{"formula": "rock-salt InAs", "sg": "Fm-3m", "case": "-2% biaxial strain in the (001) plane", "xc": "HISS", "softest optical mode frequency at q = 0 (negative if unstable) [cm-1]": 59.90}